dimer-reconstructed Si(100)-(2×1) surface, each dimer atom capped by one H, after uptake of 3.4 HCl nm⁻², 1.18 nm² cell / HSE06//r2SCAN+rVV10 (remark: a rebuilt layer, which a real surface needn't reach; r2SCAN+rVV10 missed its lab check on level shifts) / highest occupied level of the slab (relative to vacuum) -6.03 eV / lowest unoccupied level of the slab (relative to vacuum) -3.99 eV
amorphous SiO₂ with 4.1 OH/nm², full inhibitor layer of acetylacetone (enol) (bound by Hacac → C5H7O2* + H*, opening a bond of the surface), 1.45 nm² cell, 0.7 molecules per nm² / r2SCAN+rVV10 (remark: one more molecule would fit; one patch of a glass that a learned potential made; the slab has a lower form; this layer may not form) / highest occupied level of the slab (relative to vacuum) -6.71 eV / lowest unoccupied level of the slab (relative to vacuum) -2.77 eV
a-Si₃N₄ (NH₂ areal density = 4.3 nm⁻², NH areal density = 4.3 nm⁻²), etch step (*N)3SiF + HF(g) + HF(g) → (*N)2SiF2 + *NH + HF(g) (HF breaking the Si-N back bond, with a second HF as the proton's relay), at the Si that starts bonded to F at 1.61, N at 1.74, N at 1.74 and N at 1.75 Å, whose 1.74 Å bond breaks, 1.16 nm² cell / r2SCAN+rVV10 (remark: its edge-sharing tetrahedra may be unusually reactive; one patch of a glass that a learned potential made; one site of one small amorphous model; the surface is metastable, as it has a lower form) / highest occupied level of the slab (after the step, with any gaseous product gone, relative to vacuum) -4.90 eV / lowest unoccupied level of the slab (after the step, with any gaseous product gone, relative to vacuum) -0.89 eV / change in the cell's outward dipole (after the step, with any gaseous product gone, from the surface before the step) -0.14 e Å
(100) germanium with a 2×1 dimer reconstruction and every dimer atom singly H-terminated, etch step (*Ge)GeF3 + H2O(g) → *GeH + GeF3(OH)(g) (H2O breaking the last Ge-Ge back bond; once the site has reacted with 2 HF), 1.28 nm² cell / r2SCAN+rVV10 (remark: its k-points omit Γ, so the gap may be too wide) / highest occupied level of the slab (before the step, relative to vacuum) -5.47 eV / lowest unoccupied level of the slab (before the step, relative to vacuum) -3.99 eV
hydroxylated wz-ZnO(0001) with a bridging OH density of 5.6 nm⁻², after 5.5 nm⁻² of the OH were replaced by Cl, 1.08 nm² cell / HSE06//r2SCAN+rVV10 (remark: the polar slab has an unscreened field) / highest occupied level of the slab (relative to vacuum) -8.28 eV / lowest unoccupied level of the slab (relative to vacuum) -5.26 eV
HCl-treated bixbyite In₂O₃(111) (bare before treatment, 0.6 HCl/nm² adsorbed), 1.78 nm² cell / r2SCAN+rVV10 / highest occupied level of the slab (relative to vacuum) -6.47 eV / lowest unoccupied level of the slab (relative to vacuum) -5.05 eV
4H-SiC(0001), with one H on each top Si atom, etch step (*C)3SiH + HF(g) + H2O(g) → (*C)3SiF + H2(g) + H2O(g) (HF replacing H, with H2O as the proton's relay), 0.98 nm² cell / r2SCAN+rVV10 (remark: on the hexagonally stacked one of this polytype's two terraces) / highest occupied level of the slab (after the step, with any gaseous product gone, relative to vacuum) -6.31 eV / lowest unoccupied level of the slab (after the step, with any gaseous product gone, relative to vacuum) -3.49 eV / change in the cell's outward dipole (after the step, with any gaseous product gone, from the surface before the step) -0.10 e Å
initially uncovered monoclinic-phase HfO₂ (1̄11) facet following adsorption of 0.8 HBr per square nanometre, 1.31 nm² cell / r2SCAN+rVV10 / highest occupied level of the slab (relative to vacuum) -6.89 eV / lowest unoccupied level of the slab (relative to vacuum) -2.52 eV
originally unterminated anatase TiO₂(101) in which 1.7 oxygen atoms per nm² have each been exchanged for 2 fluorine, 1.16 nm² cell / HSE06//r2SCAN+rVV10 / highest occupied level of the slab (relative to vacuum) -9.25 eV / lowest unoccupied level of the slab (relative to vacuum) -5.36 eV
Si0.5Ge0.5(100)-(2×1), with one H on each dimer atom, etch step (*Ge)(*GeH)(*Si)SiH + HCl(g) → (*GeH)(*Si)SiHCl + *GeH (HCl breaking the Si-Ge back bond), at the Si that starts bonded to H at 1.49, Si at 2.36, Ge at 2.40 and Ge at 2.45 Å, whose 2.40 Å bond breaks, 1.22 nm² cell / r2SCAN+rVV10 (remark: its k-points omit Γ, so the gap may be too wide; one random arrangement of the alloy) / highest occupied level of the slab (before the step, relative to vacuum) -5.06 eV / lowest unoccupied level of the slab (before the step, relative to vacuum) -3.38 eV
amorphous Al2O3 with 7.2 OH per nm², inhibitor layer of trimethoxy(phenyl)silane (bound by SiPh(OMe)3 + H* → SiC8H11O2* + CH4O), 1.11 nm² cell, 0.9 molecules per nm² / r2SCAN+rVV10 (remark: one patch of a glass that a learned potential made; sensitive to the site; the slab has a lower form) / highest occupied level of the slab (relative to vacuum) -6.71 eV / lowest unoccupied level of the slab (relative to vacuum) -2.11 eV